BiO6OsTc in P312, #149 | DFT-r2SCAN | net magnetic moment: 0.0 μB/atom
LiV2F6 in P42/mnm | r2SCAN+U | net magnetic moment: 0.6 μB/atom
B-type Sc2O3 in C2/m | DFT-HSE06 | net magnetic moment: 0.0 μB/atom
MgMnTe2 in Pnnm | r2SCAN+rVV10 | net magnetic moment: 0.0 μB/atom
CsNiPO4 in Pna21 | r2SCAN+U | net magnetic moment: 0.0 μB/atom
AuLa3O6 in P2/m, #10 | DFT-r2SCAN | net magnetic moment: 0.0 μB/atom
CsMnF4 in P4/mbm | r2SCAN+U+rVV10 (remark: the magnetic order is undecided) | net magnetic moment: 0.7 μB/atom
Be3MgSe4 in I-42m, #121 | r2SCANh | net magnetic moment: 0.0 μB/atom
GaAlN2 in I-42d | DFT-PBE | net magnetic moment: 0.0 μB/atom
Be4Co3Ni2P in Cmmm, #65 | DFT-r2SCAN | net magnetic moment: 0.0 μB/atom
Au in Im-3m | DFT-r2SCAN | net magnetic moment: 0.0 μB/atom
As3BTa5 in P63/mcm, #193 | DFT-PBE | net magnetic moment: 0.0 μB/atom
MnN6 in P-3m1, #164 | DFT-PBE | net magnetic moment: 0.0 μB/atom
BaBiF6 in R-3, #148 | r2SCAN+rVV10 | net magnetic moment: 0.0 μB/atom
IKO4Si2 in P21/m, #11 | r2SCAN+rVV10 | net magnetic moment: 0.0 μB/atom
Ge2O10Sn3 in P21/c, #14 | DFT-r2SCAN | net magnetic moment: 0.0 μB/atom